Simulation summary

At the r2SCAN level, Ru-for-Al substitution at the CSL interface of Al3Sc(111) and N-terminated TiN(111) (solute coverage 1 atom per 0.87 nm², 1:4 coincidence cell, 0° rotation, TiN strained -3.4% and -3.4%) (remark: not checked against measurements; an idealized interface, with no sites tried inside the TiN; the conductor would break within itself first) shows a free-surface segregation energy from a substitutional site in bulk Al3Sc (negative if bound), solute on the Al3Sc fracture surface of 0.43 eV.
At the r2SCAN level, an O atom (bonded to 1 In and 2 Ga; 2.85 Å from the defect) at an O vacancy holding one H (charge -1; as H on metal; the missing O was bonded to 1 In and 2 Ga; nearest metals Ga at 1.8 Å, In at 2.4 Å, Ga at 2.8 Å, In at 3.4 Å and Ga at 3.5 Å) in a-In–Ga–Zn–O with cation ratio In:Ga:Zn = 3:2:1 (remark: such values missed their lab check; a learned potential made the glass; it may ionize in a larger cell; metals trap two of the electrons, and in HSE06 such forms are almost never as stable as charge +1) shows a C_Q(¹⁷O) of 5.67 MHz and an asymmetry parameter of the nuclear quadrupole interaction of 0.10.
At the r2SCAN level, InP (indium(III) phosphide) (P63mc) (wurtzite-type, stretched along [10-10] with transverse and shear stresses relaxed to zero) shows a length of the most stretched In–P bond at 0% tensile strain of 2.555 angstrom, a length of the most stretched In–P bond at 1% tensile strain of 2.564 angstrom, a length of the most stretched In–P bond at 2.5% tensile strain of 2.580 angstrom, a length of the most stretched In–P bond at 5% tensile strain of 2.608 angstrom, a length of the most stretched In–P bond at 7.5% tensile strain of 2.642 angstrom and a length of the most stretched In–P bond at 10% tensile strain of 2.681 angstrom.
According to RPBE, Al diffusion along the Σ19 (116)[1-10] symmetric tilt grain boundary in bcc Mo (remark: the same calculation in r2SCAN missed its lab check) has an Em of the substitutional Al–Mo vacancy pair along [1-10] of 1.32 eV and an Em(Al_i) along [1-10], interstitial or interstitialcy of 1.17 eV.
According to rev-vdW-DF2, the reaction Mo((CH3)3CN)2(N(CH3)2)2(g) + 2/3 Si3H8(g) → MoSi2(s) + 2 (CH3)3CNH2(g) + 2 CH3NCH2(g) + 5/3 H2(g) (remark: this method missed its lab check, putting depositions too far uphill) has a ΔE_elec of reaction of -1.02 eV, a reaction Gibbs energy at 200 °C with all gaseous species at partial pressures of 1 bar of -3.49 eV, a reaction Gibbs energy at 300 °C with all gaseous species at partial pressures of 1 bar of -3.99 eV and a reaction Gibbs energy at 400 °C with all gaseous species at partial pressures of 1 bar of -4.48 eV.
At the RPBE//rev-vdW-DF2 level, the reaction SiH3N(CH3)2* → N(CH3)2* + SiH3* on Ni-terminated δ-Ni2Si(100) (axes b < a < c) precovered with 3.8 N(CH3)2 per nm² (surface cell area 1.05 nm²) (remark: the barrier may be too high, as the path starts above the reactants' lowest state; the layer rearranges into a higher form than its reference, and a lower one may exist) shows an Ea,app (from the gas-phase reactant) of 2.64 eV and an ETS(covered) − ETS(clean), both relative to the gas phase of 2.74 eV.
At the rev-vdW-DF2 level, an ordered monolayer of the alcohol C12H26O (R-OH → RO* + H*, R = dodecyl, H* on a surface anion) on bare AlN(10-10) (2.59 molecules per nm², 2 per cell) (remark: this kind of calculation missed its lab check; such changes were mostly too negative) shows a ΔWF upon coating (vacuum-level offset, band bending not included) of -0.27 eV.
At the LAK on r2SCAN geometries level, a hydroxyl's H at an O vacancy holding two H (charge +2) in amorphous In-Ga-Zn oxide (In:Ga:Zn = 1:1:2) (remark: such values missed their lab check, which had only other elements; a learned potential made the glass; some sites include a lasting rearrangement of the glass) shows an average absolute value of C_Q(²H) across 8 sites of 0.258 MHz, a ²H C_Q magnitude (min. of 8 sites) of 0.201 MHz, a max abs(C_Q) for ²H over 8 sites of 0.308 MHz and a spread (1 s.d.) in the absolute value of the nuclear quadrupole coupling constant C_Q of ²H among 8 sites of 0.043 MHz.
At the r2SCAN+rVV10 with HSE06 band edges level, Nb on Mg's site in Mg3CdTe4 (P-43m) (an ordered alloy, in the growth that favours it most, with chemical potentials relative to the elements of -0.17 eV for Nb and -1.2 eV for Mg) (remark: an unsure finite-size correction; not checked against measurements) shows a formation energy at the VBM for charge state +3 of 0.03 eV.
At the r2SCAN level, an O atom (bonded to 4 In; 2.48 Å from the defect) at an O vacancy (charge +2; the missing O was bonded to 3 In; nearest metals In at 2.1 Å, In at 2.2 Å, In at 2.5 Å, In at 3.4 Å and In at 3.8 Å) in amorphous-phase In2O3 (remark: not checked against measurements; a learned potential made the glass; without the cell's charged background, about 0.2 eV higher per unit of positive charge; with the core hole its sign may differ) shows an initial-state ΔBE(O 1s) vs. the O mean in the defect-free film of 0.84 eV and an initial-state O 1s core-level binding energy shift relative to the same atom in the defect-free structure of 0.64 eV.
At the HSE06 at r2SCAN's lattice level, the (C_{O}–Sr_{Hf}) defect complex in ordered Hf0.5Zr0.5O2 (Pc) (polar o-phase, alternating Hf/Zr (001) layers, q = 0, 3-coordinate O site, defect point group C1) (remark: the structure may be metastable in r2SCAN) shows a ⟨d(C–O)⟩ over 2 O neighbors of the defect C of 1.483 angstrom.
At the rev-vdW-DF2//r2SCAN+rVV10 level, Ti(NMe2)4 adsorbed on a free monolayer of WS2 (adsorbed without dissociation, 0.72/nm²) (remark: not checked against measurements) shows an adsorption energy E_ads (negative = exothermic) of -0.65 eV.
At the transition-state theory on RPBE with PBEsol's prefactor level, Ag_1 on Hf(0001) (remark: the same calculation in r2SCAN+rVV10 missed its lab check on barriers; the slab's magnetism may be an artefact; only a scale, as the barrier is under 3 kT) shows a rate constant k_hop(250 °C) per path, easiest direction of 1.3e+11 s⁻¹ and a rate constant k_hop(400 °C) per path, easiest direction of 2.2e+11 s⁻¹.
At the optB88-vdW//rev-vdW-DF2 level, the reaction Ir(CH2CH)(C2H4)(acac)* → Ir(C2H4)(acac)* + CH2CH* on Ir(100) (acac: acetylacetonate) (remark: the same calculation in rev-vdW-DF2 missed its lab check) shows an energy barrier for the surface reaction from the adsorbed initial state of 0.83 eV.
At the r2SCAN+rVV10 level, the reaction N2H4 → NH2* + NH2* (dissociative adsorption) on uncovered Pt(111) surface (1.07 nm² surface cell) (remark: this method missed its lab check on barriers; a structure isn't fully relaxed; its electronic state is in doubt) shows an activation energy from the adsorbed state of 0.71 eV and a transition-state energy relative to the separated reactants of -1.00 eV.
According to transition-state theory on HSE06-D3(BJ)//r2SCAN+rVV10 with a ωB97M-V cluster correction, the reaction Si-H* + GaEt3 → Si-Et* + GaHEt2 (ligand's swap with surface hydrogen) on dimerized silicon (100)-(2×1) with one Si–H bond per dimer atom (1.18 nm² supercell) (remark: not checked against measurements) has a base-10 logarithm of the forward reaction rate constant (s⁻¹) from the adsorbed complex at 100 °C of -5.4, a base-10 logarithm of the forward reaction rate constant (s⁻¹) from the adsorbed complex at 200 °C of -1.8, a base-10 logarithm of the forward reaction rate constant (s⁻¹) from the adsorbed complex at 300 °C of 0.5 and a base-10 logarithm of the forward reaction rate constant (s⁻¹) from the adsorbed complex at 400 °C of 2.2.
At the RPBE//rev-vdW-DF2 level, the reaction Co(tmeda)Cl* → Co(tmeda)* + Cl* on Co/Si-terminated CoSi2(110) (tmeda: tetramethylethylenediamine) (remark: this method puts whole depositions too far uphill) shows a reaction energy with each species adsorbed separately of -0.44 eV.
According to B2GP-PLYP-D3(BJ)//ωB97X-D3(BJ), the gas-phase dissociative ionization e⁻ + MnCp(CO)(N2) → MnCp(CO)⁺ + N2 + 2 e⁻ (remark: not checked against measurements; a ground state's spin is unsure; spin-contaminated) has a 0 K thermochemical threshold energy of 6.26 eV.
According to r2SCAN with semicore states, an O atom (bonded to 3 Ga at 1.86 to 1.99 Å) in amorphous Ga-Zn oxide (Ga:Zn = 1:1) (defect-free, quenched sample 6) (remark: such values missed their lab check; a learned potential made the glass) has a C_Q(¹⁷O) of 5.68 MHz.
According to r2SCAN+rVV10//rev-vdW-DF2, the surface reaction RhCl(CO)2(ads) + B(ads) → Rh(CO)2(ads) + BCl(ads) on Rh(100) (remark: the same calculation in rev-vdW-DF2 missed its lab check) has a barrier height from the separately adsorbed reactants of 0.85 eV.
According to DD-RSH-CAM, a Br_{F} center in orthorhombic yttrium trifluoride (Pnma) (4c site, 3 Y and 8 F neighbors at an average distance of 2.63 Å) has a d_min(Br–Y), q = 0 of 2.61 angstrom, an off-center displacement of Br (charge state 0) of 0.17 angstrom, a d_min(Br–Y), q = -2 of 2.67 angstrom, an off-center displacement of Br (charge state -2) of 0.29 angstrom, a d_min(Br–Y), q = -3 of 2.66 angstrom and an off-center displacement of Br (charge state -3) of 0.30 angstrom.
At the DD-r2SCAN level, the (Al_{Zn}–O_{i}) defect complex in InGaZnO4 (indium gallium zinc oxide) (P2/m) (cation-ordered structure, total magnetic moment 1 μB for q = 0 and 0 μB for q = -1) (remark: one charge is never the lowest (negative U)) shows an acceptor ionization energy (0/−1) of 2.40 eV and a (0/−1) acceptor level below the conduction band of 1.69 eV.
At the r2SCAN-D4/SMD//B3LYP-D4 level, the reaction H3PO4 + SiF3(OHf(OH)3) → SiF3(OP(O)(OH)2) + Hf(OH)4 in aqueous solution (undissociated species, c = 1 mol/L, pure H2O as implicit solvent only) (remark: checked against only a few measurements) shows a ΔrG(25 °C) of 51.1 kJ/mol.
According to r2SCAN ΔSCF on r2SCAN+rVV10 geometries, a surface Ta atom (bonded to 2 H and 10 Ta, and to 2 C of the adsorbate; 0.2 Å above the adsorbate-free surface's top heavy atom) beside reacted MgCp2 (split into C10H8Mg (on Ta) and 2 × H (on Ta)) on bare Ta(110) (coverage 0.81 per nm²) (remark: its lab check passed, but had no case like this; other products may be lower) has a Ta 4f7/2 binding energy (referenced to the Fermi level, calibrated to one measured line) of 22.39 eV, a binding energy offset of the tantalum 4f7/2 photoemission peak from the substrate's own peak of 0.83 eV, a Ta 4f7/2 core-level shift excluding final-state screening, relative to the same line of the substrate of 0.83 eV and a final-state term of ΔEB(Ta 4f7/2) relative to the substrate peak of 0.00 eV.
At the r2SCAN on HSE06 geometries level, a Mn_{Ti} center in tetragonal strontium titanium oxide (charge -1, spin 2, about C1 symmetry, nucleus: Ti with 6 O at 1.80 to 2.05 Å, 3.89 Å from the atom with the most spin) (remark: some of the distortion may be the host's own) shows a net spin within the atom's Voronoi cell of 0.034 electrons.
At the r2SCAN level, an O atom (bonded to 4 Zn; 3.06 Å from the defect) at interstitial H (charge -1; as a hydroxyl; nearest metals Zn at 2.4 Å, Zn at 2.5 Å, Zn at 2.5 Å, Zn at 2.6 Å and Ga at 2.8 Å) in amorphous Ga-Zn mixed oxide with a molar Ga-to-Zn ratio of 1:5 (remark: not checked against measurements; a learned potential made the glass; metals trap two of the electrons, and in HSE06 such forms are almost never as stable as charge +1; includes a lasting rearrangement of the glass; without the cell's charged background, about 0.2 eV higher per unit of positive charge; with the core hole its sign may differ) shows an initial-state ΔBE(O 1s) vs. the O mean in the defect-free film of 0.16 eV and an initial-state O 1s core-level binding energy shift relative to the same atom in the defect-free structure of 0.28 eV.
According to r2SCAN+rVV10, the band of the umbrella of CH3 bonded to N (6 modes per cell) at the reacting site after the step Zn-O-H* + Hf(NMe2)4 → Zn-O-Hf(NMe2)3* + HNMe2 (earlier: ZnMe2 binds at O-H and loses Me as CH4, then H2O replaces the grafted group's Me with OH, releasing CH4) on α-cristobalite SiO2(101) slab bearing 4.9 single silanols (≡Si-OH) per square nanometer of surface (cell area 1.6 nm²) (remark: such values missed their lab check in r2SCAN+rVV10; the product may have lower forms) has an intensity-weighted band centre (harmonic) of 1452 cm⁻¹ and a harmonic wavenumber after deuteration (H → D) of 1105 cm⁻¹.
According to r2SCAN, F-doped amorphous Ga-Zn-O (one F_O, Ga:Zn = 2:1) (charge state +1, fluoride ion, F–Ga bond lengths 1.91 and 1.91 Å) (remark: a learned potential made the glass) has a highest harmonic frequency from a partial Hessian of the defect atoms only of 464 cm⁻¹ and a Bader effective charge of that F of -0.77 e.
According to r2SCAN, Fe diffusion via vacancies in ScAl (Pm-3m) (on the Al sublattice, in a pair with one Al vacancy) has a QB(Fe, TS) from Bader charge analysis of -1.55 e, a local magnetic moment on Fe in the transition state of 2.20 μB, a V_rel (saddle point) of 4.3 Å3, a nearest iron-scandium distance at the transition state of 2.75 angstrom and a nearest iron-aluminum distance at the transition state of 3.04 angstrom.
According to r2SCAN+rVV10//rev-vdW-DF2, the splitting of an adsorbed H2 molecule into 2 H adatoms on Cl-precovered Ru(0001), Cl coverage 6.9 nm⁻² (surface cell area 1.02 nm²) (remark: not checked against measurements) has a reaction energy with each species adsorbed separately of -0.74 eV.
At the RPBE + harmonic transition-state theory on rescaled r2SCAN geometries and vibrations level, S migration by the interstitial mechanism in TaC (Fm-3m) (at rest S takes a site of C and pushes that atom out, under 1 bar each of H2S and H2, as if the solution stayed dilute and no compound formed) (remark: not checked against measurements; the small cell strains the interstitial, raising its energy; the small cell strains the saddle, raising its energy) shows a log10 permeability in atoms/(m·s) at 100 °C of -116.7, a log10 permeability in atoms/(m·s) at 400 °C of -56.0 and a log10 permeability in atoms/(m·s) at 800 °C of -27.7.
According to HSE06, a single Cl-for-O substitution in an amorphous oxide with cation composition In:Ga:Zn = 4:2:3 (O site originally coordinated by two Ga at 1.89 and 1.92 Å and two In at 2.29 and 2.30 Å) (remark: a learned potential made the glass; not checked against measurements; one site in one model; may include the glass's own relaxation) has a Fermi level, counted upwards from the conduction band minimum, at which the ion takes two electrons and parts into a neutral O vacancy and a distant ion (charge +1) of 0.51 eV.